First-principles data

Within r²SCAN+rVV10, (0001)-oriented wurtzite Al₀.₆₇Sc₀.₃₃N between short-circuited titanium-terminated TiN(111) electrodes (8 cation planes thick, ordered alloy with zigzag chains of the rarer cation, rock-salt TiN strained to fit the film, single domain, with 1/3 O added for each outermost cation at its top interface, polarized toward the top interface, at the interface that the polarization points away from) (remark: not checked against measurements; the electrode is strained by up to 5.6%) is found to have a N_contacts/A for Sc(film)–Ti(electrode) of 14.5 per nm², a minimum d(Sc–Ti) across the interface (film Sc, electrode Ti) of 2.69 angstrom and an average Sc(film)–Ti(electrode) contact distance of 3.18 angstrom.